formula; case; method; remark; result
γ-InSe (R3m) with 2 at.% of the In sublattice occupied by Si (3.4×10^20 cm^-3); bulk layered crystal, periodic array of neutral dopants, site beside 3 Se and 1 In (in its layer's lower half, along z), at the undoped r2SCAN+rVV10 lattice, site symmetry 3m, no spin-orbit coupling; LAK on r2SCAN+rVV10 geometries; "the same calculation in HSE06 missed its lab check; another form is close in energy, and other methods may prefer it"; "c-axis optical effective mass of the undoped host at the same electron density in the rigid-band approximation 0.295 mₑ; optical effective mass perpendicular to the c axis (undoped host, rigid bands, same electron concentration) 0.337 mₑ"
α-Ga2O3:Ta (R-3c) with Ta_Ga on 3.12% of Ga sites, 1.3×10²¹ cm⁻³; periodic array of neutral dopants, at the undoped r2SCAN lattice, site symmetry 1, no spin-orbit coupling; LAK on r2SCAN geometries; "the same calculation in HSE06 missed its lab check; another form is close in energy, and other methods may prefer it"; "c-axis optical effective mass of the undoped host at the same electron density in the rigid-band approximation 0.455 mₑ; optical effective mass perpendicular to the c axis (undoped host, rigid bands, same electron concentration) 0.430 mₑ"
Tl-doped Si3Ge (P-4m2, 6.25% of Ge sites substituted, 7.5×10²⁰ cm⁻³); ordered alloy, periodic array of neutral dopants, at the undoped r2SCAN lattice, no spin-orbit coupling; HSE06 on r2SCAN geometries; this method missed its lab check; "rigid-band optical effective mass of the undoped host along the c axis at the same hole density 0.347 mₑ; optical (conductivity) effective mass of holes normal to the c axis (undoped host, RBA, same carrier density) 0.349 mₑ"
α-Ga2O3 (R-3c) with 1.04 at.% of the O sublattice occupied by F (6.5×10^20 cm^-3); periodic array of neutral dopants, at the undoped r2SCAN lattice, no spin-orbit coupling; LAK on r2SCAN geometries; the same calculation in HSE06 missed its lab check; "c-axis optical effective mass of the undoped host at the same electron density in the rigid-band approximation 0.389 mₑ; optical effective mass perpendicular to the c axis (undoped host, rigid bands, same electron concentration) 0.371 mₑ"
2H-MoTe2 (P63/mmc) with Nb on 4.17% of the Mo sites (5.4×10²⁰ cm⁻³); bulk layered crystal, periodic array of neutral dopants, at the undoped r2SCAN+rVV10 lattice, no spin-orbit coupling; TASK on r2SCAN+rVV10 geometries; the same calculation in HSE06 missed its lab check; "rigid-band optical effective mass of the undoped host along the c axis at the same hole density 2.01 mₑ; optical (conductivity) effective mass of holes normal to the c axis (undoped host, RBA, same carrier density) 0.926 mₑ"
Si3Ge (P-4m2) with Al on 0.521% of the Si sites (1.9×10²⁰ cm⁻³); ordered alloy, periodic array of neutral dopants, site beside 2 Si and 2 Ge, at the undoped r2SCAN lattice, site symmetry mm2, no spin-orbit coupling; r2SCAN; "the same calculation in HSE06 missed its lab check; another form is close in energy, and other methods may prefer it"; "rigid-band optical effective mass of the undoped host along the c axis at the same hole density 0.312 mₑ; optical (conductivity) effective mass of holes normal to the c axis (undoped host, RBA, same carrier density) 0.317 mₑ"
InGaZnO4 (R3m) with Nb on 4% of the Ga sites (4.9×10²⁰ cm⁻³); crystal with Ga and Zn in separate layers, periodic array of neutral dopants, at the undoped r2SCAN lattice, site symmetry m, no spin-orbit coupling; r2SCAN; the same calculation in HSE06 missed its lab check; "c-axis optical effective mass of the undoped host at the same electron density in the rigid-band approximation 0.424 mₑ; optical effective mass perpendicular to the c axis (undoped host, rigid bands, same electron concentration) 0.411 mₑ"
Br_S-doped HfS2 (P-3m1) at 5.56% site fraction, 1.7×10²¹ Br/cm³; bulk layered crystal, periodic array of neutral dopants, at the undoped r2SCAN+rVV10 lattice, no spin-orbit coupling; TASK on r2SCAN+rVV10 geometries; the same calculation in HSE06 missed its lab check; "c-axis optical effective mass of the undoped host at the same electron density in the rigid-band approximation 7.54 mₑ; optical effective mass perpendicular to the c axis (undoped host, rigid bands, same electron concentration) 0.505 mₑ"
γ-InSe (R3m) with 2 at.% of the Se sublattice occupied by As (3.4×10^20 cm^-3); bulk layered crystal, periodic array of neutral dopants, site beside 3 In (in its layer's lower half, along z), at the undoped r2SCAN+rVV10 lattice, site symmetry 3m, no spin-orbit coupling; TASK on r2SCAN+rVV10 geometries; "the same calculation in HSE06 missed its lab check; another form is close in energy, and other methods may prefer it"; "rigid-band optical effective mass of the undoped host along the c axis at the same hole density 0.238 mₑ; optical (conductivity) effective mass of holes normal to the c axis (undoped host, RBA, same carrier density) 1.33 mₑ"
Te-doped Si3Ge (P-4m2, 1.04% of Si sites substituted, 3.8×10²⁰ cm⁻³); ordered alloy, periodic array of neutral dopants, site beside 2 Si and 2 Ge, at the undoped r2SCAN lattice, site symmetry mm2, no spin-orbit coupling; r2SCAN; "the same calculation in HSE06 missed its lab check; another form is close in energy, and other methods may prefer it"; "c-axis optical effective mass of the undoped host at the same electron density in the rigid-band approximation 0.426 mₑ; optical effective mass perpendicular to the c axis (undoped host, rigid bands, same electron concentration) 0.453 mₑ"
GaAlAs2 (P-4m2) containing 1.4×10²¹ Si atoms/cm³ in place of 12.5% of the Ga atoms; ordered alloy, periodic array of neutral dopants, at the undoped r2SCAN lattice, no spin-orbit coupling; HSE06 on r2SCAN geometries; this method missed its lab check; "c-axis optical effective mass of the undoped host at the same electron density in the rigid-band approximation 0.390 mₑ; optical effective mass perpendicular to the c axis (undoped host, rigid bands, same electron concentration) 0.341 mₑ"
Si-doped GaAlAs2 (P-4m2, 1.56% of As sites substituted, 3.4×10²⁰ cm⁻³); ordered alloy, periodic array of neutral dopants, at the undoped r2SCAN lattice, no spin-orbit coupling; TASK on r2SCAN geometries; the same calculation in HSE06 missed its lab check; "rigid-band optical effective mass of the undoped host along the c axis at the same hole density 0.460 mₑ; optical (conductivity) effective mass of holes normal to the c axis (undoped host, RBA, same carrier density) 0.466 mₑ"
anatase TiO2:F (I41/amd) with F_O on 1.56% of O sites, 9.1×10²⁰ cm⁻³; periodic array of neutral dopants, at the undoped r2SCAN lattice, no spin-orbit coupling; LAK on r2SCAN geometries; the same calculation in HSE06 missed its lab check; "c-axis optical effective mass of the undoped host at the same electron density in the rigid-band approximation 6.08 mₑ; optical effective mass perpendicular to the c axis (undoped host, rigid bands, same electron concentration) 0.635 mₑ"
Zn2SnO4 (P4122) with Sb on 6.25% of the Zn sites (1.5×10²¹ cm⁻³); periodic array of neutral dopants, site beside 4 O, at the undoped r2SCAN lattice, site symmetry 2, no spin-orbit coupling; LAK on r2SCAN geometries; the same calculation in HSE06 missed its lab check; "c-axis optical effective mass of the undoped host at the same electron density in the rigid-band approximation 0.460 mₑ; optical effective mass perpendicular to the c axis (undoped host, rigid bands, same electron concentration) 0.470 mₑ"
ZnO (P63mc) at a doping level of 2.6×10²¹ cm⁻³ (6.25% substitution of Zn by P); periodic array of neutral dopants, at the undoped r2SCAN lattice, site symmetry m, no spin-orbit coupling; TASK on r2SCAN geometries; the same calculation in HSE06 missed its lab check; "c-axis optical effective mass of the undoped host at the same electron density in the rigid-band approximation 0.545 mₑ; optical effective mass perpendicular to the c axis (undoped host, rigid bands, same electron concentration) 0.567 mₑ"
wurtzite CdSe (P63mc) with an Br-for-Se substitution level of 1.39%, 2.4×10²⁰ per cm³; periodic array of neutral dopants, at the undoped r2SCAN+rVV10 lattice, no spin-orbit coupling; TASK on r2SCAN geometries; the same calculation in HSE06 missed its lab check; "c-axis optical effective mass of the undoped host at the same electron density in the rigid-band approximation 0.252 mₑ; optical effective mass perpendicular to the c axis (undoped host, rigid bands, same electron concentration) 0.288 mₑ"
GaAlAs2 (P-4m2) containing 1.4×10²¹ Cd atoms/cm³ in place of 12.5% of the Al atoms; ordered alloy, periodic array of neutral dopants, at the undoped r2SCAN lattice, no spin-orbit coupling; LAK on r2SCAN geometries; the same calculation in HSE06 missed its lab check; "rigid-band optical effective mass of the undoped host along the c axis at the same hole density 0.527 mₑ; optical (conductivity) effective mass of holes normal to the c axis (undoped host, RBA, same carrier density) 0.525 mₑ"
Zn2SnO4 (P4122) with Al replacing 6.25% of the Zn atoms, i.e. 1.5×10²¹ Al atoms per cm³; periodic array of neutral dopants, site beside 6 O, at the undoped r2SCAN lattice, site symmetry 2, no spin-orbit coupling; HSE06 on r2SCAN geometries; this method missed its lab check; "c-axis optical effective mass of the undoped host at the same electron density in the rigid-band approximation 0.449 mₑ; optical effective mass perpendicular to the c axis (undoped host, rigid bands, same electron concentration) 0.457 mₑ"